PET-MAD-S 1.6 (machine-learned potential) predicts that orthorhombic Ga3NPSb [Imm2] has a shear modulus (Hill average) of 35.22 GPa, a Young's modulus (Hill average) of 92.72 GPa, a Poisson's ratio (Hill average) of 0.317, a Vickers hardness (empirical estimate) of 5.318 GPa, a longitudinal speed of sound in a polycrystal of 4.929 km/s and a transverse speed of sound in a polycrystal of 2.554 km/s.
PBEsol gives the neutral Bi vacancy (V(Bi)) (site 2 of 2) in trigonal Bi2Na2KRb3 [P3m1] (32-atom cell, chemical potentials of the pure elements) (remark: doubtful) a formation energy of 2.31 eV.
HSEsol predicts that In substituting for Co in Co2ZrSi2 [I4/mmm] (25% In) has a density of states within about 0.4 eV of the Fermi level of 0.316 states/eV per atom.
HISS gives tetragonal Ru3V2 [I4/mmm] a density of states within about 0.4 eV of the Fermi level of 0.421 states/eV per atom.
MACE-MPA-0 (machine-learned potential) predicts that tetragonal InZrSc [I4mm] (remark: doubtful: it relaxed to a cell whose proportions differ from the given one's by over 8%) has a lowest optical phonon at the zone centre (negative if imaginary) of 103.3 cm⁻¹.
PET-MAD-S 1.6 (machine-learned potential) gives a (110)-oriented surface of tetragonal InAu5Ca4 [P4/mmm] (10.1 Å thick layer) a surface energy of 0.64 J/m2.
HSE06 gives a (110)-oriented surface of tetragonal AlCoY2 [P4/mmm] (9.6 Å thick layer) (remark: doubtful: it includes the strain energy of another functional's geometry) a surface energy of 1.31 J/m2.
HSEsol predicts that a (001)-oriented surface of tetragonal ZnSe [P42/mnm] (12.0 Å thick layer) has an ionization energy of 6.36 eV. Measurements on ZnSe (F-43m) find an ionisation energy of 6.7 eV (approximate).